| Crystal | Symmetry | Functional | Formation energy per atom [eV per atom] |
|---|---|---|---|
| Ag2CdGeS4 | I-42m | r²SCAN | -0.43 |
| Fe3F8 | C2/m | r2SCAN+U | -2.53 |